Computed values

- Q³ α-cristobalite SiO2(101) surface (4.9 SiOH nm⁻²), loss peak (mostly the O-H stretch of OH bonded to Si) in the infrared difference spectrum (after less before, reacting groups only, field normal to the surface, 20 cm-1 line width) of the step O-SiMe3* + SiH2(NEt2)2 → O-SiH2(NEt2)* + SiMe3(NEt2) (earlier: SiMe3(NMe2) binds at O-H and loses NMe2 as HNMe2), 1.6 nm² cell: r2SCAN+rVV10 (remark: such values missed their lab check in r2SCAN+rVV10; the product may have lower forms) harmonic normal-mode frequency 3783 cm⁻¹
- otherwise hydrogen-passivated Si0.25Ge0.75(001)-2×1 surface, band of the wag of H bonded to B and Si (mixed with the motion of the slab's own bonds; twist of BH2 bonded to two Si; one mode per cell) at the reacting site after the step B2H6(g) → BH3* + BH3(g) (at the two atoms of one dimer (bare Si and bare Si)), 2.5 nm² cell: r2SCAN+rVV10 (remark: the product may have lower forms) harmonic normal-mode frequency 460 cm⁻¹, harmonic wavenumber ν̃ of the deuterated analogue (D instead of H) 397 cm⁻¹
- hexagonal La2O3 in P-3m1, Si on La's site next to interstitial O, charge -1, at a 4-fold site of O, C1 but nearly Cs symmetry, local vibrational mode: the 3rd highest of 5: r2SCAN meta-GGA (remark: its lab check passed, but had no case like this; the structure may be metastable in r2SCAN) mode frequency (harmonic) 792 cm⁻¹, wavenumber ν̃ in the harmonic approximation (Si-30 replacing Si-28 on the defect's Si site) 781 cm⁻¹
- bare ruthenium (0001) substrate, band of the symmetric Ru-C stretch of CH3 bonded to two Ru (one mode per cell) at the reacting site after the step AlMe3 → AlMe2* + Me*, 1.0 nm² cell: rev-vdW-DF2 (remark: such values missed their lab check in r2SCAN+rVV10; the product may have lower forms) harmonic normal-mode frequency 427 cm⁻¹